Simulation summary

crystal; space group; case; functional; remark; result
Al(C2H5)3* → Al(C2H5)2* + C2H5* over Al3Sc(111) terminated by Al and Sc, C2H5 precoverage 5.2 nm⁻²; -; in-plane cell area 1.16 nm²; RPBE//rev-vdW-DF2; the layer rearranges into a higher form than its reference, and a lower one may exist; transition-state energy relative to the gas-phase reactant 3.93 eV
zircon (ZrSiO4); -; phosphorus at the silicon position, charge +1, D2d symmetry, local vibrational mode: the only one; HSE06 at r²SCAN's lattice; "its lab check passed, but had no case like this; may lie within the host's longitudinal optical band"; harmonic frequency 1139 cm⁻¹
Y,Mo-codoped polar orthorhombic ZrO2 (Pca2₁) with 6.25% Y and 3.12% Mo on the cation sites; -; fully relaxed Zr29Y2MoO64 supercell, one special quasi-random structure; GGA-PBEsol; not checked against measurements; "a-axis lattice constant 5.267 angstrom; b 5.063 angstrom; c-axis lattice constant 5.084 angstrom"
tantalum nitride Ta5N6; No. 193; interstitial carbon atom, most stable, C replaces an N atom and kicks it out, 1 N around C, host N displaced off lattice sites, μ_C from CH4 decomposing to give off H2; RPBE on rescaled r²SCAN geometries; "not checked against measurements; the real crystal is probably full of vacancies, unlike this ideal one"; "solution energy E_sol excluding zero-point energy 5.09 eV; solution energy including r2SCAN zero-point energy 4.58 eV"
hydroxylated α-cristobalite SiO2(101) (single silanols, 4.9 OH/nm²); -; "reaction O-Ge(OEt)3* + Se(SiMe3)2 → O-Ge(OEt)2(Se(SiMe3))* + SiMe3(OEt) (ligand swap with a co-reactant; following O-H* + Ge(OEt)4 → O-Ge(OEt)3* + EtOH; the grafted Ge is bonded to one O of the surface), in-plane supercell area of 1.63 nm²"; r²SCAN+rVV10; so low a frequency is only rough; lower bound for the imaginary frequency ν‡ at the saddle point 85 cm⁻¹
hafnium boride HfB2; No. 191; tin at the hafnium position, chemical potentials bounded by the elemental phases or spontaneous vacancy formation, competing compounds not considered; RPBE on r²SCAN geometries; "not checked against measurements; may not be converged with the cell's size"; "solution energy of Sn under Hf-rich conditions, relative to bulk Sn 6.87 eV; solution energy of Sn under B-rich conditions, relative to bulk Sn 3.93 eV"
interstitial O defect in the near-interface region of an amorphous HfO2/monolayer WSe2 stack; -; 0.2 Å into the monolayer WSe2 from interface 1, bonded to 1 Hf + 1 Se at charge 0, bonded to 3 Hf at charge -2; HISS; "one site in one model; shallow levels aren't counted; the defect moves or rebonds away from this site; its depth differs with its charge"; stable charge state across the band gap of monolayer WSe2 -2 e
gas-phase reaction between SnCl4 and SiCl3 yielding SnCl3 and SiCl4 by abstraction; -; -; r²SCAN-D4//ωB97X-D3(BJ); the same calculation in ωB97M-V missed its lab check on activation energies; activation enthalpy at 298 K relative to the separated reactants on the doublet surface -10.0 kJ/mol
O2 adsorbed on Rh(211) precovered with 1.7 (Cp) per nm²; -; 1.78 nm² cell; rev-vdW-DF2; "it may split as it lands; the search may have missed a lower arrangement of the layer"; "shortest O–Rh bond length between adsorbate and surface 1.93 angstrom; O–O bond length in the adsorbate 1.40 angstrom"
MgZn3Se4; P-43m; Ta on Zn's site, an ordered alloy; DD-RSH-CAM; -; "nearest-neighbour Ta–Se distance, charge state +3 2.41 angstrom; off-centre displacement of the Ta atom at charge +3 0.01 angstrom; nearest-neighbour Ta–Se distance, charge state +2 2.45 angstrom; off-centre displacement of the Ta atom at charge +2 0.01 angstrom; nearest-neighbour Ta–Se distance, charge state +1 2.53 angstrom; off-centre displacement of the Ta atom at charge +1 0.00 angstrom"
Si3N4(0001) (β phase, NH2: 6.0 nm⁻², NH: 6.0 nm⁻²); -; "C atom (in a molecule with no bond to the surface; bonded to 2 H, C and Si) of intact adsorbed Si(nPr)(OMe)3, adsorbed at an areal density of 0.67/nm²"; PBEsol ΔSCF on r²SCAN+rVV10 geometries; not checked against measurements; core-level C 1s binding-energy shift (relative to C bonded to 2 H, C and Si in gaseous Si(nPr)(OMe)3) -0.84 eV
Pt(MeCp)Me3 adsorbed on a free monolayer of WS2; -; adsorbed without dissociation, 0.72/nm²; r²SCAN+rVV10; not checked against measurements; energy of adsorption, negative when adsorption is favorable -0.56 eV
gas-phase proton-transfer reaction WBr2F3 + HF → WBrF4 + HBr; -; -; transition-state theory with Eckart tunneling on PW6B95-D3(BJ)//ωB97X-D3(BJ); "the same calculation in ωB97M-V missed its lab check on rates; overstated, as the saddle lies below the reactants; strong spin-orbit coupling is left out"; "log10 k at 100 °C (high-pressure limit, k in cm³ molecule⁻¹ s⁻¹) -12.5; log10 k at 200 °C (high-pressure limit, k in cm³ molecule⁻¹ s⁻¹) -12.8; log10 k at 300 °C (high-pressure limit, k in cm³ molecule⁻¹ s⁻¹) -12.9; log10 k at 400 °C (high-pressure limit, k in cm³ molecule⁻¹ s⁻¹) -12.9"
diffusion of the interstitial F along the coincidence interface of tetragonal WSi2(110) with Ti-terminated TiN(111); -; matched at 4:9 surface cells, rotated by 0.2°, TiN strained by 1.2% and 0.4%; r²SCAN; "this method missed its lab check; an idealized interface"; "ΔE_m ([-111]) 1.65 eV; migration energy barrier for the in-plane direction perpendicular to [-111] 1.65 eV; excess migration barrier over bulk for the easiest direction 1.33 eV; migration barrier in the easiest direction minus the bulk's, plus the segregation energy -3.13 eV"
4H-SiC; -; aluminum at the carbon position, at a cubic (k) C lattice site, total spin moment 2 μB in the +3 charge state and 1 μB in the +2 charge state; DD-r²SCAN; "the spin is unsure; the same atoms are lower as another defect"; "generalized coordinate change ΔQ, charge states +3/+2 1.18 amu^½ Å; maximum ionic displacement between the +3 and +2 charge states 0.15 angstrom"
shorted capacitor of tetragonal (P4mm) BaTiO3 (001) on SrO-ended SrRuO3(001) and under TiN(001); -; 17 cation planes thick, ending in TiO2, cubic perovskite SrRuO3 and rock-salt TiN strained to fit the film, abrupt single-domain model, polarized away from the top interface, reached by spontaneous reversal from the opposite polarity; r²SCAN+rVV10; "not checked against measurements; the top electrode is strained by up to 6.1%; sensitive to spin; carriers spilled into the film in r2SCAN+rVV10, so barriers and fields reflect a pinned band edge, not the interface"; electric displacement field at the center of the film 35.5 μC/cm²